Relaxed structures from a DFT study of W on Al's site in InAl3As4 (P-43m)

They can include metastable forms and reference structures, such as a clean host or a free molecule. Learned potentials proposed many of the starting structures, and made any amorphous part.

A periodic cell (Al17As24In6W, charge +3), relaxed in r2SCAN:
48
Lattice="-5.7807 -5.7807 5.7807 -5.7807 5.7807 5.7807 -5.7807 0 -11.5614" pbc="T T T"
As -7.236 1.559 -7.33
Al -8.636 -2.826 -5.827
In -11.519 0.036 -5.815
In -5.693 -0.029 -5.741
Al -8.703 2.953 -5.738
As -7.283 -1.506 -4.278
As -10.051 1.507 -4.277
As -10.115 -4.214 -4.222
As -13.054 -1.53 -4.233
W -11.567 -2.862 -2.886
Al -8.62 0.045 -2.935
Al -2.888 -0.02 -2.89
Al -11.559 2.895 -2.895
Al -5.785 2.885 -2.862
As -7.275 -4.257 -1.534
As -10.073 -1.531 -1.543
As -4.265 -1.513 -1.507
As -13.072 1.516 -1.509
As -7.274 1.489 -1.489
As -10.053 4.252 -1.509
Al -8.624 -2.941 0.032
In -11.606 0.038 0.031
In -5.761 -0.014 0
In -0.086 -0.028 -0.043
Al -8.654 2.877 0.002
As -10.05 -4.252 1.529
As -13.058 -1.504 1.52
As -7.279 -1.503 1.49
As -10.016 1.48 1.499
As -4.288 1.52 1.534
As -7.296 4.268 1.504
Al -2.92 -0.038 2.83
Al -5.781 -2.895 2.861
Al -8.672 -0.046 2.89
Al -11.524 2.883 2.871
Al -5.823 2.881 2.909
Al -14.422 -0.036 2.953
As -7.295 -4.25 4.256
As -10.069 -1.502 4.287
As -4.288 -1.507 4.264
As -7.33 1.479 4.284
As -4.287 4.273 4.279
Al -8.727 -2.941 5.746
In -11.586 -0.011 5.778
Al -8.692 2.877 5.781
As -10.072 1.489 7.273
As -7.289 4.254 7.288
Al -8.727 0.044 8.721

A periodic cell (Al17As24In6W, charge +1, atomic moments summing to 1.7 μB), relaxed in r2SCAN with forces of up to 0.12 eV/Å left:
48
Lattice="-5.7807 -5.7807 5.7807 -5.7807 5.7807 5.7807 -5.7807 0 -11.5614" pbc="T T T"
As -7.305 1.505 -7.281
Al -8.647 -2.856 -5.803
In -5.738 -0.009 -5.778
Al -8.699 2.922 -5.756
As -10.046 -4.272 -4.273
As -7.273 -1.495 -4.285
As -10.063 1.506 -4.275
W -11.566 -2.885 -2.887
Al -8.639 0.031 -2.921
Al -2.891 -0.007 -2.89
Al -11.564 2.897 -2.89
Al -5.776 2.887 -2.886
As -7.265 -4.279 -1.503
As -10.034 -1.505 -1.511
As -4.271 -1.513 -1.51
As -13.066 1.511 -1.504
As -7.279 1.505 -1.503
As -10.047 4.266 -1.51
Al -8.637 -2.92 0.019
In -11.577 0.012 0.008
In -5.781 -0.017 -0.013
In -0.042 -0.007 -0.006
Al -8.664 2.885 0
As -10.05 -4.272 1.508
As -13.06 -1.504 1.506
As -7.285 -1.501 1.504
As -1.515 -1.512 1.51
As -10.045 1.495 1.498
As -4.301 1.501 1.504
As -7.29 4.272 1.507
Al -5.789 -2.893 2.886
Al -14.425 -0.014 2.921
Al -8.672 -0.011 2.89
Al -2.919 -0.015 2.861
Al -11.55 2.886 2.881
Al -5.798 2.886 2.899
As -7.295 -4.271 4.273
As -10.056 -1.505 4.274
As -4.284 -1.507 4.275
As -7.3 1.495 4.284
As -4.292 4.283 4.285
Al -8.706 -2.921 5.764
In -11.559 -0.016 5.787
In -5.767 0.01 5.768
Al -8.68 2.885 5.782
As -7.311 -1.501 7.292
As -10.067 1.505 7.284
Al -8.707 0.03 8.703

A periodic cell (Al17As24In6W, charge -1), relaxed in r2SCAN with forces of up to 0.14 eV/Å left:
48
Lattice="-5.7807 -5.7807 5.7807 -5.7807 5.7807 5.7807 -5.7807 0 -11.5614" pbc="T T T"
As -7.281 -1.507 -10.04
Al -8.681 -0.018 -8.646
As -10.057 -1.518 -7.263
As -7.297 1.508 -7.28
Al -8.644 -2.899 -5.777
In -11.579 -0.023 -5.754
In -5.791 -0.007 -5.785
Al -8.684 2.878 -5.762
As -10.03 -4.27 -4.255
As -7.269 -1.515 -4.255
As -10.06 1.496 -4.259
As -13.071 -1.536 -4.24
W -11.554 -2.906 -2.879
Al -14.451 0.003 -2.88
Al -8.656 0.005 -2.88
Al -2.881 -0.003 -2.88
Al -11.555 2.883 -2.88
As -7.264 -4.298 -1.481
As -10.033 -1.538 -1.517
As -4.265 -1.515 -1.494
As -13.05 1.497 -1.499
As -7.269 1.512 -1.5
As -10.045 4.268 -1.501
Al -8.648 -2.899 0.017
In -17.313 -0.003 0.024
In -11.528 -0.023 -0.011
In -5.785 -0.015 0.004
Al -8.666 2.889 0.005
As -10.04 -4.291 1.505
As -13.05 -1.517 1.501
As -7.28 -1.512 1.528
As -10.049 1.506 1.517
As -4.282 1.484 1.506
As -7.276 4.269 1.515
Al -11.544 -2.899 2.881
Al -5.782 -2.899 2.918
Al -14.426 -0.019 2.889
Al -8.664 0 2.901
Al -11.555 2.878 2.908
Al -5.772 2.878 2.896
As -7.285 -4.29 4.296
As -10.043 -1.519 4.272
As -7.279 1.505 4.286
As -4.277 4.264 4.278
Al -8.674 -2.9 5.789
In -11.537 -0.017 5.792
Al -8.659 2.888 5.8
As -10.057 1.51 7.301

A periodic cell (Al17As24In6W, charge -1, atomic moments summing to 1.5 μB), relaxed in r2SCAN with forces of up to 0.12 eV/Å left:
48
Lattice="-5.7807 -5.7807 5.7807 -5.7807 5.7807 5.7807 -5.7807 0 -11.5614" pbc="T T T"
As -7.297 -1.492 -10.039
As -10.065 -1.523 -7.251
As -7.356 1.521 -7.292
Al -8.626 -2.897 -5.782
In -5.801 0.019 -5.82
Al -8.72 2.882 -5.778
In -11.539 -5.761 -5.743
As -9.995 -4.254 -4.263
As -7.257 -1.503 -4.277
As -10.072 1.487 -4.263
W -11.565 -2.911 -2.887
Al -8.641 0.006 -2.897
Al -2.89 0.011 -2.89
Al -11.566 2.884 -2.89
As -7.254 -4.286 -1.499
As -9.994 -1.54 -1.537
As -4.272 -1.498 -1.504
As -13.057 1.488 -1.516
As -7.279 1.532 -1.513
As -10.049 4.285 -1.523
Al -8.638 -2.899 0.002
In -11.518 -0.034 -0.041
In -5.801 -0.001 -0.013
Al -8.68 2.906 -0.007
As -10.05 -4.279 1.486
As -13.06 -1.516 1.466
As -7.285 -1.499 1.52
As -10.055 1.512 1.5
As -4.31 1.497 1.502
As -7.29 4.286 1.502
Al -11.558 -2.885 2.861
Al -5.792 -2.886 2.918
Al -14.408 -0.008 2.875
Al -8.673 0.016 2.891
Al -2.938 -0.009 2.907
Al -11.549 2.892 2.89
Al -5.799 2.892 2.892
As -7.296 -4.278 4.298
As -10.059 -1.504 4.258
As -7.291 1.511 4.284
As -4.307 4.274 4.275
Al -8.705 -2.899 5.781
In -11.538 -0.003 5.789
In -5.822 -0.036 5.816
Al -8.666 2.906 5.79
As -7.347 -1.538 7.317
As -10.066 1.532 7.294
Al -8.705 0.005 8.677

A periodic cell (Al17As24In6W, charge -3), relaxed in r2SCAN with forces of up to 0.11 eV/Å left:
48
Lattice="-5.7807 -5.7807 5.7807 -5.7807 5.7807 5.7807 -5.7807 0 -11.5614" pbc="T T T"
As -7.289 -1.484 -10.025
Al -8.711 -0.009 -8.621
As -7.356 1.515 -7.275
As -10.046 -1.536 -7.226
Al -8.612 -2.917 -5.755
In -5.812 0.011 -5.809
Al -8.725 2.867 -5.789
In -11.505 -5.755 -5.725
In -11.612 -0.077 -5.699
As -9.985 -4.242 -4.242
As -13.073 -1.603 -4.179
As -7.248 -1.516 -4.249
As -10.063 1.472 -4.247
W -11.562 -2.976 -2.861
Al -8.656 -0.023 -2.868
Al -2.883 0.016 -2.881
Al -11.563 2.863 -2.883
As -10.015 -1.594 -1.575
As -7.239 -4.295 -1.49
As -4.265 -1.5 -1.49
As -13.049 1.469 -1.51
As -7.28 1.534 -1.503
As -10.044 4.289 -1.518
In -11.492 -0.077 -0.062
Al -8.629 -2.886 -0.011
In -5.794 0.008 0.001
Al -8.678 2.913 0.001
As -10.034 -4.281 1.486
As -13.065 -1.531 1.464
As -7.277 -1.503 1.535
As -10.061 1.517 1.505
As -4.303 1.492 1.519
As -7.277 4.289 1.506
Al -11.548 -2.887 2.868
Al -5.779 -2.896 2.934
Al -14.402 -0.009 2.863
Al -8.658 0.044 2.893
Al -11.537 2.886 2.907
Al -5.793 2.883 2.895
As -7.295 -4.283 4.314
As -10.035 -1.504 4.256
As -7.263 1.511 4.294
As -4.306 4.265 4.27
Al -8.685 -2.884 5.815
In -11.519 0 5.79
Al -8.644 2.906 5.798
As -10.044 1.53 7.302
Al -8.666 -0.026 8.664

A periodic cell (Al17As24In6W, charge -3, atomic moments summing to 0.9 μB), relaxed in r2SCAN with forces of up to 0.11 eV/Å left:
48
Lattice="-5.7807 -5.7807 5.7807 -5.7807 5.7807 5.7807 -5.7807 0 -11.5614" pbc="T T T"
As -7.28 -1.472 -10.037
Al -8.696 0.02 -8.644
As -10.039 -1.522 -7.268
As -7.342 1.539 -7.272
In -11.513 -5.743 -5.755
Al -8.62 -2.927 -5.798
In -5.82 0.036 -5.807
Al -8.717 2.859 -5.768
As -10.009 -4.221 -4.281
As -13.079 -1.591 -4.253
As -7.273 -1.519 -4.27
As -10.087 1.467 -4.264
W -11.568 -2.943 -2.885
Al -5.787 -2.888 -2.875
Al -8.69 -0.032 -2.876
Al -2.895 0.008 -2.887
Al -11.565 2.864 -2.894
As -7.268 -4.283 -1.478
As -10.039 -1.598 -1.532
As -4.283 -1.492 -1.495
As -13.035 1.463 -1.524
As -7.305 1.531 -1.519
As -10.065 4.302 -1.525
Al -8.654 -2.877 0.02
In -11.495 -0.056 -0.033
In -5.816 0.01 -0.006
Al -8.693 2.923 -0.014
As -10.053 -4.278 1.504
As -13.085 -1.51 1.479
As -7.28 -1.49 1.547
As -10.062 1.539 1.512
As -4.299 1.505 1.484
As -7.287 4.291 1.5
Al -11.577 -2.877 2.857
Al -5.777 -2.88 2.921
Al -14.436 0.024 2.86
Al -8.673 0.038 2.896
Al -5.785 2.895 2.882
As -10.068 -1.498 4.238
As -7.295 -4.282 4.278
As -7.284 1.535 4.281
As -4.288 4.26 4.267
Al -8.684 -2.879 5.762
In -5.833 -0.064 5.804
In -11.529 0.006 5.787
Al -8.654 2.927 5.797
As -10.045 1.534 7.298
Al -8.656 -0.031 8.649

A periodic cell (Al17As24In6W, charge -2, atomic moments summing to 0.5 μB), relaxed in r2SCAN with forces of up to 0.13 eV/Å left:
48
Lattice="-5.7807 -5.7807 5.7807 -5.7807 5.7807 5.7807 -5.7807 0 -11.5614" pbc="T T T"
As -7.288 -1.491 -10.032
Al -8.705 -0.01 -8.633
As -7.341 1.521 -7.286
As -10.056 -1.527 -7.245
Al -8.622 -2.91 -5.772
In -5.809 0.016 -5.811
Al -8.715 2.871 -5.78
In -11.522 -5.762 -5.74
In -11.599 -0.05 -5.726
As -9.999 -4.251 -4.259
As -7.257 -1.508 -4.263
As -10.066 1.484 -4.253
As -13.085 -1.562 -4.215
W -11.562 -2.948 -2.882
Al -8.658 -0.011 -2.875
Al -2.889 0.009 -2.881
Al -11.562 2.875 -2.885
As -10.03 -1.566 -1.554
As -7.254 -4.293 -1.488
As -4.272 -1.504 -1.493
As -13.051 1.482 -1.515
As -7.278 1.528 -1.507
As -10.048 4.285 -1.517
Al -8.646 -2.885 -0.003
In -11.51 -0.048 -0.044
In -5.801 -0.003 0.001
Al -8.68 2.904 -0.003
As -10.041 -4.283 1.491
As -13.064 -1.521 1.473
As -7.286 -1.507 1.532
As -10.058 1.514 1.509
As -4.303 1.491 1.508
As -7.286 4.281 1.507
Al -11.554 -2.889 2.863
Al -5.791 -2.893 2.929
Al -14.415 -0.008 2.867
Al -8.669 0.021 2.897
Al -11.551 2.887 2.902
Al -5.791 2.885 2.895
As -7.301 -4.283 4.306
As -10.052 -1.511 4.26
As -7.28 1.509 4.29
As -4.3 4.269 4.272
Al -8.69 -2.885 5.8
In -11.532 -0.005 5.791
Al -8.656 2.904 5.8
As -10.061 1.53 7.301
Al -8.68 -0.009 8.666

A periodic cell (Al17As24In6W, charge -2, atomic moments summing to 2 μB), relaxed in r2SCAN with forces of up to 0.11 eV/Å left:
48
Lattice="-5.7807 -5.7807 5.7807 -5.7807 5.7807 5.7807 -5.7807 0 -11.5614" pbc="T T T"
As -7.269 -1.486 -10.032
Al -8.674 0.018 -8.644
As -10.02 -1.525 -7.263
As -7.336 1.541 -7.247
Al -8.611 -2.936 -5.797
In -5.82 0.016 -5.791
Al -8.713 2.851 -5.743
As -9.998 -4.221 -4.276
As -7.269 -1.537 -4.26
As -10.082 1.452 -4.244
W -11.565 -2.901 -2.877
Al -5.775 -2.896 -2.864
Al -14.436 -0.044 -2.891
Al -8.668 -0.044 -2.869
Al -2.883 -0.001 -2.879
Al -11.555 2.863 -2.88
Al -5.796 2.892 -2.916
As -7.263 -4.286 -1.464
As -9.982 -1.595 -1.479
As -4.269 -1.501 -1.484
As -13.022 1.45 -1.515
As -7.293 1.517 -1.505
As -10.055 4.292 -1.511
In -11.492 -0.071 -0.012
In -17.275 0.02 0.034
In -5.8 0.001 0.004
Al -8.682 2.909 0
Al -8.629 -2.893 0.061
As -10.052 -4.292 1.515
As -13.082 -1.515 1.496
As -10.053 1.525 1.521
As -4.284 1.497 1.491
As -7.277 4.282 1.507
As -7.254 -1.496 1.567
Al -5.754 -2.892 2.935
Al -14.433 0.023 2.88
Al -8.662 0.029 2.904
Al -5.776 2.884 2.889
As -10.073 -1.502 4.236
As -7.274 -4.296 4.289
As -7.275 1.522 4.29
As -4.277 4.243 4.277
Al -8.697 -2.9 5.74
In -5.814 -0.071 5.804
In -11.522 -0.001 5.796
Al -8.646 2.909 5.807
As -7.342 -1.583 7.262
As -10.034 1.514 7.31

A periodic cell (Al17As24In6W, atomic moments summing to 2.4 μB), relaxed in r2SCAN with forces of up to 0.12 eV/Å left:
48
Lattice="-5.7807 -5.7807 5.7807 -5.7807 5.7807 5.7807 -5.7807 0 -11.5614" pbc="T T T"
As -7.302 -1.492 -10.037
As -10.07 -1.527 -7.254
As -7.387 1.517 -7.285
Al -8.609 -2.881 -5.795
In -5.766 0.036 -5.831
Al -8.737 2.898 -5.761
In -11.576 -5.744 -5.736
In -11.584 -0.039 -5.743
As -9.965 -4.261 -4.271
As -7.24 -1.483 -4.301
As -10.077 1.486 -4.259
W -11.567 -2.907 -2.888
Al -8.619 0.019 -2.915
Al -2.89 0.002 -2.889
Al -11.565 2.893 -2.891
As -7.243 -4.283 -1.508
As -9.966 -1.524 -1.534
As -4.269 -1.508 -1.508
As -13.052 1.49 -1.519
As -7.27 1.524 -1.514
As -10.041 4.284 -1.525
Al -8.614 -2.907 0.006
In -11.539 -0.037 -0.043
In -5.794 -0.01 -0.015
Al -8.671 2.896 -0.01
As -10.038 -4.273 1.485
As -13.056 -1.521 1.472
As -7.279 -1.498 1.519
As -10.05 1.491 1.481
As -4.321 1.499 1.511
As -7.293 4.277 1.506
Al -11.55 -2.892 2.865
Al -5.798 -2.891 2.913
Al -14.392 -0.015 2.89
Al -8.673 0.005 2.89
Al -2.954 -0.017 2.893
Al -11.539 2.889 2.872
Al -5.809 2.89 2.909
As -7.307 -4.271 4.297
As -10.065 -1.503 4.258
As -7.295 1.491 4.301
As -4.322 4.293 4.3
Al -8.73 -2.905 5.777
In -11.545 -0.011 5.791
Al -8.673 2.897 5.792
As -7.379 -1.519 7.313
As -10.075 1.525 7.295
Al -8.727 0.02 8.696

A periodic cell (Al17As24In6W, charge +2, atomic moments summing to 0.9 μB), relaxed in r2SCAN with forces of up to 0.14 eV/Å left:
48
Lattice="-5.7807 -5.7807 5.7807 -5.7807 5.7807 5.7807 -5.7807 0 -11.5614" pbc="T T T"
As -7.299 1.532 -7.321
As -10.066 4.286 -7.271
Al -8.64 -2.842 -5.826
In -11.523 0.006 -5.801
In -5.703 -0.015 -5.772
Al -8.697 2.936 -5.745
As -7.274 -1.491 -4.299
As -10.06 1.506 -4.281
As -10.042 -4.244 -4.244
As -13.095 -1.529 -4.238
W -11.563 -2.885 -2.893
Al -8.622 0.045 -2.938
Al -2.886 -0.021 -2.894
Al -11.56 2.894 -2.895
Al -5.771 2.883 -2.879
As -10.025 -1.53 -1.551
As -7.261 -4.276 -1.513
As -4.263 -1.524 -1.518
As -13.063 1.509 -1.508
As -7.27 1.497 -1.504
As -10.044 4.255 -1.514
Al -8.623 -2.935 0.024
In -11.595 0.01 0.01
In -5.771 -0.027 -0.021
In -0.071 -0.015 -0.023
Al -8.655 2.874 -0.003
As -10.045 -4.269 1.512
As -13.057 -1.509 1.513
As -7.281 -1.502 1.495
As -10.03 1.476 1.487
As -4.298 1.501 1.509
As -7.291 4.26 1.508
Al -2.92 -0.03 2.837
Al -5.79 -2.898 2.869
Al -14.416 -0.028 2.937
Al -8.672 -0.032 2.888
Al -11.539 2.879 2.866
Al -5.802 2.878 2.908
As -7.295 -4.266 4.263
As -10.058 -1.509 4.279
As -4.283 -1.513 4.259
As -7.308 1.473 4.289
Al -8.716 -2.937 5.752
In -11.566 -0.025 5.787
Al -8.683 2.872 5.777
As -10.071 1.497 7.277
As -7.292 4.257 7.284
Al -8.718 0.043 8.71

A periodic cell (Al35As48In12W, charge +1, atomic moments summing to 1.7 μB), relaxed in r2SCAN:
96
Lattice="5.7807 11.5614 5.7807 5.7807 5.7807 -11.5614 -5.7807 11.5614 -5.7807" pbc="T T T"
As 1.515 18.857 -15.824
Al 2.913 17.317 -14.421
As 4.265 13.063 -13.066
As 1.503 15.83 -13.059
In -0.008 11.569 -11.561
Al 2.894 14.449 -11.55
In 0.023 17.335 -11.541
Al 2.914 20.209 -11.536
As 1.506 13.066 -10.051
As -1.511 15.84 -10.061
As 4.28 15.841 -10.06
As 4.283 21.623 -10.057
As 4.282 10.042 -10.042
As 1.51 18.851 -10.042
As 7.291 24.629 -10.045
W 5.781 8.662 -8.666
Al 0.002 14.46 -8.668
Al 5.782 14.461 -8.67
Al 2.896 17.334 -8.666
Al 0.001 20.233 -8.663
Al 5.783 20.229 -8.669
Al 2.889 23.109 -8.667
Al 5.781 26.008 -8.669
Al 2.87 11.576 -8.64
As 4.26 7.294 -7.294
As 7.285 10.045 -7.294
As 1.49 10.061 -7.281
As -1.513 13.073 -7.293
As 4.267 13.084 -7.293
As 1.502 15.841 -7.283
As 7.283 15.84 -7.282
As 4.265 18.858 -7.293
As 1.5 21.617 -7.28
As 7.281 21.622 -7.279
As 4.267 24.633 -7.295
Al -2.894 8.671 -5.771
Al 2.866 8.702 -5.757
In -0.003 11.582 -5.775
In 5.75 11.585 -5.769
Al 8.665 14.446 -5.786
Al -2.87 14.486 -5.8
Al 2.886 14.46 -5.775
In 5.769 17.349 -5.789
In 11.532 17.338 -5.798
In 0.008 17.361 -5.785
Al 2.889 20.235 -5.776
Al 8.647 20.207 -5.796
As 1.501 7.288 -4.275
As -1.499 10.06 -4.28
As 4.278 10.058 -4.27
As 1.515 13.069 -4.271
As 7.293 13.06 -4.275
As -1.489 15.841 -4.281
As 4.278 15.84 -4.278
As 10.057 15.829 -4.281
As 7.277 18.849 -4.271
As 1.513 18.852 -4.266
As 4.274 21.623 -4.275
Al 2.893 5.786 -2.894
Al 0.002 8.675 -2.884
Al 2.889 11.559 -2.883
Al 5.777 14.449 -2.895
Al 0.011 14.452 -2.89
Al 2.89 17.335 -2.887
Al 8.647 17.314 -2.917
Al -2.869 17.355 -2.919
Al 0.001 20.235 -2.892
Al 5.77 20.234 -2.889
Al 2.886 23.121 -2.891
As 1.502 4.281 -1.511
As 4.267 7.293 -1.51
As 1.504 10.057 -1.501
As -1.501 13.073 -1.509
As 4.27 13.073 -1.511
As 1.505 15.836 -1.502
As 7.277 15.836 -1.502
As -1.509 18.85 -1.509
As 4.261 18.859 -1.51
As 1.505 21.622 -1.496
In 0.028 5.807 -0.013
Al 2.896 8.678 0.001
In 0.008 11.567 0.004
In 5.779 11.571 -0.001
Al 8.669 14.449 -0.003
Al 2.892 14.451 0.001
In 0.005 17.349 -0.001
In 5.771 17.353 -0.006
As 1.511 7.298 1.511
As 4.28 10.06 1.504
As 1.511 13.071 1.51
As 7.29 13.073 1.509
As 4.279 15.838 1.501
Al 2.886 11.553 2.886
Al 5.782 14.454 2.884
Al 2.891 17.328 2.891
As 4.266 13.076 4.261

A periodic cell (Al35As48In12W, charge -1), relaxed in r2SCAN:
96
Lattice="5.7807 11.5614 5.7807 5.7807 5.7807 -11.5614 -5.7807 11.5614 -5.7807" pbc="T T T"
As 1.509 18.87 -15.803
Al 0.003 14.462 -14.448
As 1.505 15.841 -13.061
In 0.003 11.572 -11.566
In 5.764 11.554 -11.556
Al 2.887 14.452 -11.566
In -0.027 17.356 -11.573
Al 2.896 20.235 -11.553
In 5.78 23.137 -11.559
As 1.506 13.075 -10.055
As 4.282 15.833 -10.06
As 1.51 18.843 -10.053
As 4.284 21.621 -10.053
As 4.273 10.033 -10.041
As -1.511 15.834 -10.046
As 7.292 18.843 -10.046
Al 2.889 5.764 -8.655
Al 0.004 8.667 -8.671
W 5.78 8.675 -8.669
Al -2.88 11.551 -8.671
Al 2.883 11.556 -8.676
Al 0 14.449 -8.674
Al 5.783 14.442 -8.671
Al 2.889 17.333 -8.677
Al 0 20.228 -8.679
Al 5.783 20.234 -8.67
Al 2.893 23.12 -8.668
Al 8.672 23.117 -8.668
As 4.274 7.307 -7.313
As 7.289 10.032 -7.3
As 1.503 10.051 -7.284
As -1.497 13.063 -7.296
As 4.27 13.066 -7.292
As 1.507 15.832 -7.287
As 7.284 15.833 -7.282
As 4.271 18.847 -7.296
As 10.052 18.845 -7.288
As 1.502 21.617 -7.285
As 7.281 21.616 -7.288
As 4.269 24.639 -7.288
Al 2.887 2.89 -5.77
In 0 5.789 -5.772
Al -2.885 8.671 -5.778
Al 2.886 8.653 -5.776
In -5.753 11.576 -5.764
In 0.008 11.56 -5.786
In 5.8 11.553 -5.789
Al -2.885 14.438 -5.783
Al 2.895 14.442 -5.784
Al 8.677 14.454 -5.77
In 0 17.342 -5.786
In 5.783 17.347 -5.777
Al 2.893 20.229 -5.782
Al 8.665 20.231 -5.781
As 1.505 7.282 -4.255
As -1.494 10.053 -4.282
As 4.276 10.054 -4.28
As 1.513 13.064 -4.271
As 7.29 13.074 -4.263
As -1.494 15.837 -4.282
As 4.276 15.832 -4.278
As 10.06 15.839 -4.278
As 1.512 18.844 -4.276
As 7.287 18.84 -4.268
As 4.284 21.616 -4.285
Al 0.001 2.887 -2.88
Al 2.883 5.766 -2.879
Al -0.003 8.665 -2.889
Al 2.891 11.543 -2.893
Al -2.887 11.55 -2.9
Al 0.002 14.448 -2.891
Al 5.779 14.447 -2.884
Al -2.879 17.335 -2.883
Al 2.892 17.332 -2.889
Al 0.011 20.232 -2.891
As 1.503 4.272 -1.499
As -1.513 7.292 -1.513
As 4.269 7.288 -1.513
As 1.501 10.051 -1.5
As -1.506 13.068 -1.509
As 4.262 13.066 -1.511
As 1.502 15.836 -1.498
As 7.272 15.828 -1.494
As 4.27 18.848 -1.51
As -1.504 18.862 -1.511
As 1.513 21.611 -1.511
Al 2.886 8.661 0.003
In -0.001 11.568 -0.002
In 5.78 11.567 0
Al 2.89 14.448 0.007
As 1.511 7.281 1.508
As 4.28 10.051 1.5
As 7.289 13.062 1.515
As 4.277 15.834 1.507
As 1.511 18.854 1.512
Al 2.899 11.551 2.898

A periodic cell (Al35As48In12W, atomic moments summing to 2.3 μB), relaxed in r2SCAN:
96
Lattice="5.7807 11.5614 5.7807 5.7807 5.7807 -11.5614 -5.7807 11.5614 -5.7807" pbc="T T T"
Al 0 14.463 -14.447
As 4.266 13.053 -13.054
As 1.502 15.85 -13.059
In -0.005 11.573 -11.566
Al 2.886 14.455 -11.559
In -0.018 17.39 -11.593
In 5.791 5.828 -11.524
In 5.769 11.541 -11.529
Al 2.946 20.215 -11.537
As 4.182 10.033 -10.053
As 1.49 13.087 -10.056
As 4.289 15.835 -10.066
As -1.507 15.856 -10.072
As 1.512 18.851 -10.063
As 4.297 21.624 -10.043
As 7.29 24.636 -10.042
W 5.779 8.704 -8.676
Al 2.84 11.57 -8.662
Al 5.784 14.442 -8.673
Al -0.009 14.471 -8.679
Al 2.891 17.331 -8.684
Al 5.784 20.229 -8.671
Al 2.894 23.115 -8.669
Al 8.668 23.112 -8.669
As 4.205 7.312 -7.328
As 7.376 10.023 -7.288
As 1.472 10.06 -7.282
As -1.51 13.076 -7.299
As 4.268 13.057 -7.303
As 1.508 15.836 -7.291
As 7.28 15.833 -7.282
As 4.26 18.852 -7.304
As 10.046 18.855 -7.278
As 1.499 21.619 -7.287
As 7.266 21.622 -7.295
As 4.265 24.641 -7.293
Al 2.885 2.889 -5.775
Al -2.892 8.67 -5.772
Al 2.852 8.68 -5.774
In 5.793 11.537 -5.82
In -0.014 11.576 -5.772
Al 2.892 14.44 -5.788
Al -2.859 14.466 -5.779
Al 8.674 14.455 -5.776
In 5.759 17.34 -5.794
In 0.02 17.361 -5.789
Al 2.89 20.234 -5.784
Al 8.616 20.216 -5.796
As 1.503 7.271 -4.262
As -1.489 10.038 -4.273
As 4.281 10.051 -4.297
As 1.517 13.062 -4.274
As 7.289 13.05 -4.286
As -1.468 15.844 -4.281
As 4.273 15.824 -4.284
As 10.057 15.849 -4.276
As 7.255 18.841 -4.277
As 1.52 18.856 -4.265
As 4.272 21.625 -4.284
As -4.202 13.084 -4.225
Al -0.002 2.889 -2.88
Al 2.887 5.77 -2.881
Al 0.004 8.65 -2.878
Al 5.783 8.67 -2.9
Al -2.845 11.539 -2.867
Al 2.893 11.54 -2.896
Al 5.774 14.432 -2.9
Al 0.023 14.451 -2.888
Al -2.842 17.346 -2.895
Al 2.894 17.329 -2.891
Al 8.627 17.322 -2.904
Al 0.017 20.246 -2.882
Al 5.762 20.231 -2.892
Al 2.888 23.119 -2.888
As 1.5 4.272 -1.487
As 4.275 7.289 -1.515
As 1.512 10.039 -1.501
As -1.476 13.066 -1.503
As 4.262 13.061 -1.518
As 1.51 15.84 -1.495
As 7.266 15.818 -1.503
As 4.26 18.85 -1.509
As -1.493 18.868 -1.504
As 1.504 21.638 -1.48
Al 2.897 8.659 0.006
In 0.027 11.561 0.006
In 5.778 11.568 -0.003
Al 2.896 14.447 0.004
In 5.774 17.344 -0.003
In 0.005 17.352 0.005
As 1.515 7.272 1.516
As 4.284 10.054 1.506
As 1.522 13.067 1.52
As 7.283 13.068 1.515
As 4.279 15.835 1.507
Al 2.899 11.549 2.901
